Simulation summary

According to DFT (r2SCAN), Sn$_{\mathrm{Si}}$ in La$_3$PdAl$_3$Si$_2$ (P31m, #157) (1/12 substitution) has a near-Fermi-level density of states (DOS, window half-width ≈ 0.4 eV) of 0.458 states/eV per atom. According to TM, neutral Ag$_{\mathrm{Au}}$ (site 2 of 3) in Ba$_2$Au$_4$AgSi$_3$ (P-4m2, #115) (30 atoms per supercell) has a near-Fermi-level density of states (DOS, window half-width ≈ 0.4 eV) of 0.417 states/eV per atom. According to hybrid DFT (HSE06), Sc$_{\mathrm{Zr}}$ (13-fold site) in Zr$_6$CoIn$_2$ (P-62m, #189) (1/18 substitution) has a near-Fermi-level density of states (DOS, window half-width ≈ 0.4 eV) of 0.765 states/eV per atom. According to HISS, In$_{\mathrm{Al}}$ in Ca$_2$PdAl$_3$ (R-3m, #166) (1/12 substitution) has a near-Fermi-level density of states (DOS, window half-width ≈ 0.4 eV) of 0.377 states/eV per atom. According to DFT (LDA), Pt$_{\mathrm{Au}}$ (next to 3 Mg and 6 Sc) in MgScAu (P-62m, #189) (1/9 substitution) has a near-Fermi-level density of states (DOS, window half-width ≈ 0.4 eV) of 0.839 states/eV per atom. At the DFT-PBEsol level, Ti$_2$V$_2$AlN$_3$ (P6$_3$/mmc, #194) shows a near-Fermi-level density of states (DOS, window half-width ≈ 0.4 eV) of 0.525 states/eV per atom, a Voigt–Reuss–Hill shear modulus of 152.7 GPa, a Young's modulus (Voigt–Reuss–Hill average) of 375.0 GPa, a C11 of 450.3 GPa, a C12 of 129.8 GPa and a C13 of 124.9 GPa. At the DFT-PBEsol level, Ca substituting for Mg in MgNiIn5 (P4/mmm) (1 in 4) shows a near-Fermi-level density of states (DOS, window half-width ≈ 0.4 eV) of 0.433 states/eV per atom. At the TM level, Hf$_2$TiGe$_2$ (C2/m, #12) shows a near-Fermi-level density of states (DOS, window half-width ≈ 0.4 eV) of 0.657 states/eV per atom.